gaseous MoCl3(PMe3)2, name: trichlorobis(trimethylphosphine)molybdenum / binary-encounter-Bethe (BEB) theory on G0W0 levels//ωB97X-D3(BJ) (remark: not checked against measurements) / ⟨σ_ion v⟩ for Maxwellian electrons at kT_e = 2 eV 2e-15 m³/s / ⟨σ_ion v⟩ for Maxwellian electrons at kT_e = 3 eV 1.3e-14 m³/s / ⟨σ_ion v⟩ for Maxwellian electrons at kT_e = 5 eV 7.5e-14 m³/s / ⟨σ_ion v⟩ for Maxwellian electrons at kT_e = 10 eV 3.5e-13 m³/s
polar orthorhombic (Pca21) HfO2 with Lu on 6.25% of the cation sites and compensating vacancies on 1.56% of the O sites, (111) film at -2% biaxial strain, one quasi-random Hf30Lu2O63 cell / DFT-LDA (remark: not checked against measurements) / calculated band gap (counting any defect levels) 3.3 eV
TaN [Fm-3m, No. 225], free-standing [110] NW (diameter 0.78 nm), 14 atoms per unit cell, composition Ta7N7 / PBEsol on rescaled r2SCAN geometries (remark: this method missed its lab check on elements' work functions) / electron work function 4.17 eV
a bilayer of α-In2Se3-type Al2Te3 (fourfold side up) on α-In2Se3-type Al2Te3 (fourfold side down) sliding from AbBcA BaCcB to AbBcA CbAaC stacking, sites lettered from the bottom, anions in capitals / DFT-LDA (remark: not checked against measurements; a change to the β form may be easier than sliding) / energy barrier for interlayer sliding 22.61 meV per unit cell / area-normalised energy barrier to interlayer sliding 1.603 meV Å⁻²
Ir(acac)(CO)2_ad → Ir(CH3C(O)CC(CH3)O)(CO)2_ad + H_ad on iridium (211) bearing 7.7 preadsorbed NH per nm², 1.82 nm² cell, acac: acetylacetonate / harmonic transition-state theory on r2SCAN+rVV10//rev-vdW-DF2 (remark: the same calculation in rev-vdW-DF2 missed its lab check on clean surfaces' barriers; it may split as it lands; the barrier may be far too high, as the path may not begin at the reactant's lowest pose; may be too fast, as any rise to the separated fragments isn't counted) / base-10 logarithm of the forward reaction rate constant in s⁻¹ at 200 °C 7.9 / base-10 logarithm of the forward reaction rate constant in s⁻¹ at 300 °C 9.0 / base-10 logarithm of the forward reaction rate constant in s⁻¹ at 400 °C 9.8
oxidation of the Si–Si bond in the silicon cluster model SiH(SiH3)2-SiH3 by HO2⁻ in aqueous solution, microsolvated with 1 extra H2O, 1 mol·L⁻¹ etchant, oxidation in several steps / LC-ωPBE-D3(BJ)/SMD//B3LYP-D4 (remark: this method missed its lab check; with so few waters the barrier may be far off) / Gibbs free energy barrier at 25 °C (largest rise from the reactants or any preceding minimum) 52.2 kJ mol⁻¹ / per-bond log10 TST rate (rate in s⁻¹) for 1 M etchant at T = 25 °C 3.6
oxygen-transfer redox reaction IrCl(CO)2(g) + N2O(g) → IrOCl(CO)2(g) + N2(g) / transition-state theory with Eckart tunneling on PBE0-D3(BJ)//ωB97X-D3(BJ) (remark: the same calculation in ωB97M-V missed its lab check on rates; part of the path wasn't followed, so the barrier may be higher; needs a change of spin, so may be far slower; strong spin-orbit coupling is left out; a far lower saddle may exist) / log10 of the high-pressure-limit rate constant (cm³ molecule⁻¹ s⁻¹) for the singlet pathway at 100 °C -28.5 / log10 of the high-pressure-limit rate constant (cm³ molecule⁻¹ s⁻¹) for the singlet pathway at 200 °C -25.2 / log10 of the high-pressure-limit rate constant (cm³ molecule⁻¹ s⁻¹) for the singlet pathway at 300 °C -23.0 / log10 of the high-pressure-limit rate constant (cm³ molecule⁻¹ s⁻¹) for the singlet pathway at 400 °C -21.5
α-cristobalite SiO2(101) terminated by 4.9 non-geminal single silanol groups per nm², reaction O-Co(EtCp)* + H2O → O-Co(OH)* + EtCpH (co-reactant's ligand exchange; following O-H* + Co(EtCp)2 → O-Co(EtCp)* + EtCpH; the grafted Co is bonded to one O and one OH of the surface), 1.63 nm² simulation cell / rev-vdW-DF2//r2SCAN+rVV10 (remark: r2SCAN+rVV10 missed its lab check on barriers; a spin crossing wasn't calculated) / relative energy of the transition state (zero = separated reactants) 0.32 eV / energy barrier of the reverse surface reaction, from adsorbed products 0.66 eV
ordered In0.5Ga0.5As, struck Ga lattice atom, CuAu-type ordered zinc blende, 4-fold As coordination, 144-atom cell, T = 0 K, PKA direction [-0.75 1 0.93] at 65° to the closest bond, passing 2.0 Å from the In atom 3.6 Å ahead, one MD run, PKA energy 8.29 eV / r2SCAN molecular dynamics / time of maximum potential energy 218.1 fs / PKA displacement magnitude Δr at maximum E_pot 4.68 Å / closest approach between any two arsenic atoms in the cell 3.37 Å / minimum As–Ga pair separation r_min attained in the simulation box 2.27 Å / minimum As–In pair separation r_min attained in the simulation box 2.43 Å / closest approach between any two gallium atoms in the cell 2.62 Å
S impurity at the fcc Rh Σ9 (114)[1-10] symmetric tilt GB, taking the place of rhodium atoms, 3.26 solute atoms per square nanometre / r2SCAN meta-GGA (remark: the solute changed the boundary's structure) / smallest distance between an sulfur atom and any rhodium atom 2.33 Å / shortest sulfur-sulfur distance 2.69 Å / Bader charge on the sulfur solute -0.29 e / grain boundary expansion relative to the clean boundary, measured along the boundary normal 0.04 Å
In-Ga-Zn oxide (amorphous, 1:3:6 metal atomic ratio), Zn atom (bonded to 4 O and 1 H; to 4 O without the defect; 1.80 Å from the defect) at an O vacancy with one H 2.5 Å away (charge -1; as H on metal; the missing O was bonded to 1 Ga and 2 Zn; the metals nearest to the vacant site are Zn at 1.3 Å, Ga at 1.7 Å, Ga at 2.8 Å, Zn at 2.9 Å and Zn at 3.4 Å) / HSE06 on r2SCAN geometries (remark: such values missed their lab check; a learned potential made the glass; metals trap two of the electrons, and in HSE06 such forms are almost never as stable as charge +1) / C_Q(⁶⁷Zn) -8.7 MHz
a shorted capacitor of wurtzite Al0.75Y0.25N (0001) between Zr-ended ZrN(111) electrodes, 8 cation planes thick, ordered alloy with zigzag chains of the rarer cation, rock-salt ZrN strained to fit the film, abrupt single-domain model, at the interface that the polarization points away from / r2SCAN+rVV10 (remark: not checked against measurements) / 2D density of N(film)···Zr(electrode) close contacts 32.2 per nm² / shortest distance from a film nitrogen atom to an electrode zirconium atom 2.36 Å / mean interfacial bond length between film N and electrode Zr 2.52 Å / 2D density of Al(film)···Zr(electrode) close contacts 24.2 per nm² / shortest distance from a film aluminum atom to an electrode zirconium atom 2.97 Å / mean interfacial bond length between film Al and electrode Zr 2.99 Å